With RPBE on rescaled r2SCAN geometries, we obtain for Cl trapped at a vacancy in Ru (space group P63/mmc) (remark: not checked against measurements; the small cell strains the interstitial, raising its energy) a common logarithm of the vacancy content per matrix atom that puts half of the Cl in Cl–vacancy complexes at 100 °C of -77.8, a common logarithm of the vacancy content per matrix atom that puts half of the Cl in Cl–vacancy complexes at 400 °C of -43.5 and a common logarithm of the vacancy content per matrix atom that puts half of the Cl in Cl–vacancy complexes at 800 °C of -27.6.
With PBEsol on rescaled r2SCAN geometries, we obtain for Cl trapped at a vacancy in copper (space group Fm-3m) (remark: not checked against measurements; the small cell strains the interstitial, raising its energy) a common logarithm of the vacancy content per matrix atom that puts half of the Cl in Cl–vacancy complexes at 100 °C of -51.3, a common logarithm of the vacancy content per matrix atom that puts half of the Cl in Cl–vacancy complexes at 400 °C of -29.0 and a common logarithm of the vacancy content per matrix atom that puts half of the Cl in Cl–vacancy complexes at 800 °C of -18.7.